Computed values

*RhCl(CO)$_2$ → *Rh(CO)$_2$ + *Cl over Rh(100) / harmonic transition-state theory on rev-vdW-DF2 (remark: this method missed its lab check on barriers; it probably has a faster way to split) / log10 of the forward rate coefficient in s⁻¹ at 200 °C 11.5 / log10 of the forward rate coefficient in s⁻¹ at 300 °C 11.6 / log10 of the forward rate coefficient in s⁻¹ at 400 °C 11.7 / log10 of the reverse reaction rate per site in s⁻¹ at unit coverages and 300 °C 7.4 / reactive sticking coefficient at 300 °C (log10) 0.0